Y4GaN5 (P21/c) by r²SCAN -> magnetization M 0.00 Bohr magnetons per atom
BeTiN2 (P-4m2) by r2SCAN+rVV10 -> magnetization M 0.00 Bohr magnetons per atom
Ca2YFe4Cu2Ge6 (I4/mmm) by r²SCAN (remark: the magnetic order is undecided) -> magnetization M 0.70 Bohr magnetons per atom
Lu2RuO5 (P21/c) by r²SCAN -> magnetization M 0.00 Bohr magnetons per atom
Yb8CoBi3N3 (P4/mmm) by r2SCAN+rVV10 -> magnetization M 0.06 Bohr magnetons per atom
LiAlH4 (Pnma) by r²SCAN -> magnetization M 0.00 Bohr magnetons per atom
Ca2MnGeO6 (P21/c) by r²SCAN (remark: the magnetic order is undecided) -> magnetization M 0.30 Bohr magnetons per atom
copper germanate (P2_1/c) by r2SCAN+U -> magnetization M 0.00 Bohr magnetons per atom
SrMoO2 (P4/mmm) by r2SCAN+U -> magnetization M 0.00 Bohr magnetons per atom
Ta4O5 (P4_2/nmc) by r²SCAN -> magnetization M 0.00 Bohr magnetons per atom
Y3MnO6 (P-1) by r2SCAN+U (remark: the magnetic order is undecided) -> magnetization M 0.40 Bohr magnetons per atom
CuHfF2 (P-4) by r²SCAN (remark: the magnetic order is undecided) -> magnetization M 0.02 Bohr magnetons per atom
Li3ScNi2 (Pm) by r²SCAN -> magnetization M 0.00 Bohr magnetons per atom
MgNiO(BO3) (P2_1/c) by r2SCAN+U -> magnetization M 0.00 Bohr magnetons per atom
ordered Hf0.5Ti2.5N2 (C2/m) by r²SCAN -> magnetization M 0.00 Bohr magnetons per atom
VAs2O5 (Cmc21) by r2SCAN+U -> magnetization M 0.00 Bohr magnetons per atom
K2SiB6As (R-3m) by r²SCAN -> magnetization M 0.00 Bohr magnetons per atom
Ni2Ga2O5 (I2_12_12_1) by r2SCAN+U (remark: the magnetic order is undecided) -> magnetization M 0.00 Bohr magnetons per atom
Fe2SiN3 (Cmc2_1) by r²SCAN -> magnetization M 0.00 Bohr magnetons per atom
MgBeH4 (Pnma) by r²SCAN -> magnetization M 0.00 Bohr magnetons per atom
SrZrSi (P2/m) by r²SCAN (remark: the magnetic order is undecided) -> magnetization M 0.02 Bohr magnetons per atom
In3SbS4 (P2_1/m) by r²SCAN -> magnetization M 0.00 Bohr magnetons per atom
ScIn3O6 (Ia-3) by r²SCAN -> magnetization M 0.00 Bohr magnetons per atom
FeRhO2(SO4) (C222) by r2SCAN+U+rVV10 -> magnetization M 0.00 Bohr magnetons per atom